At the HSE06+D3(BJ) level, the aluminum gallium phosphide AlGa₃P₄ (space group P4̄3m) (remark: doubtful: it includes the strain energy of another functional's geometry) shows a formation energy referenced to the F4̄3m phases of AlP and GaP of 2.194 meV/atom.